formula  symmetry  case  functional  remark  result
FeCoSi  -  slab cut parallel to the (010) plane, about 7 Å thick, with hafnium in place of the outermost cobalt  GGA-PBEsol  -  work function 3.47 eV
CsBi2Br7  #2  lead-on-bismuth substitution (Pb_Bi) (site 2 of 2), sublattice concentration 1/8  GGA-PBEsol  -  substitution energy 0.80 eV
Ta5Sn  -  (010) film, about 14 Å thick ({110} on the underlying cubic axes), with V for the outermost Ta  PBEsol+DMFT  -  calculated band gap 0.00 eV
Ti2Si3  #194  tungsten-on-titanium substitution (W_Ti), sublattice concentration 1/16  AM05  -  density of states within about 0.4 eV of the Fermi level 0.583 states/eV per atom
HfTi2TaS2Te5Se  #6  -  r2SCAN+D3(BJ)  -  mean distance from Hf to its nearest neighbour 2.535 Å; mean distance from Ti to its nearest neighbour 2.428 Å
TiNbWRu  #47  neutral antisite niobium on the ruthenium sublattice (Nb_Ru), 32-atom host supercell, chemical potentials taken from the elemental phases  r²SCAN  -  formation energy 1.42 eV
TaRuRhNi  #47  iron-on-ruthenium substitution (Fe_Ru), sublattice concentration 1/8  MACE-MPA-0 (machine-learned potential)  -  substitution energy 0.17 eV
Sr4Zn  #139  lithium-on-zinc substitution (Li_Zn), sublattice concentration 1/5  HSE  -  substitution energy 0.31 eV
9R-barium ruthenate  -  -  r2SCAN+D3(BJ)  -  density of states within about 0.4 eV of the Fermi level 0.588 states/eV per atom
Co12Ni3Pd  #187  -  EAM (force field)  -  shear modulus (Hill average) 64.24 GPa; Young's modulus (Hill average) 172.5 GPa; elastic constant C11 266.5 GPa; elastic constant C12 156.0 GPa; elastic constant C13 118.2 GPa; elastic constant C33 326.9 GPa
La2CdZnAs2O2  #115  neutral lanthanum monovacancy (V_La), 32-atom host supercell, chemical potentials taken from the elemental phases  GGA-PBEsol  -  formation energy 8.00 eV
PdIn2  -  slab cut parallel to the (111) plane, about 7 Å thick, with zinc in place of the outermost indium  HSE  -  calculated band gap 0.00 eV
Ti5In4Al  #123  -  SevenNet-l3i5 (machine-learned potential)  -  formation energy -0.25 eV per atom
Ti2NbSb  -  (110) film, about 10 Å thick (on the ordered crystal's own axes), with As for the outermost Sb  HSEsol  -  work function 4.20 eV
Cd2Hg4SeS5  #1  -  HSE  doubtful: it includes the strain energy of another functional's geometry  energy of mixing from CdHg2Se3 and CdHg2S3 in the Cc structure 4.624 meV/atom
MoAs2 (molybdenum diarsenide)  #12  aluminum-on-molybdenum substitution (Al_Mo), sublattice concentration 1/12  r²SCAN  -  substitution energy 1.43 eV
MnPdS2 (10-10) surface  #166  5.4 Å thick  vdW-DF-C09  -  magnetic moment 0.46 μB per atom
Hg3Zn2SeTe4  #44  neutral mercury monovacancy (V_Hg) (site 3 of 3), 30-atom host supercell, chemical potentials taken from the elemental phases  TM  doubtful: it includes the strain energy of another functional's geometry  formation energy 1.47 eV
La2BiTe  #166  bromine-on-tellurium substitution (Br_Te), sublattice concentration 1/7  HSE  -  substitution energy 0.76 eV
Y2RuFe3  #194  -  r²SCAN  -  density of states within about 0.4 eV of the Fermi level 0.796 states/eV per atom; spin polarisation near the Fermi level -44.83 %; largest spin moment on one atom 2.771 μB
YFe2Ga2C  #123  zirconium-on-yttrium substitution (Zr_Y), sublattice concentration 1/4  PET-OMAD-S (machine-learned potential)  -  substitution energy 0.50 eV
HfRh2Zn  P4/mmm  -  r²SCAN  -  lattice constant a 4.203 Å; lattice constant c 3.399 Å
HgZn2S2Se (11-20) surface  #160  7.9 Å thick  GGA-PBEsol  -  electron affinity 4.22 eV
V3Ru  Fm-3m  (110) surface, 8.4 Å film  r2SCAN+SOC  -  work function 4.73 eV